## Ti3NbMoSi3 (P4mm), on the lattice of Ti3NbMoAl3
rMS-RPBEl results
net magnetic moment μ: 0.2 μB per atom

## CoMn7 (#225)
TM results
remark: doubtful
net magnetic moment μ: 0.3 μB per atom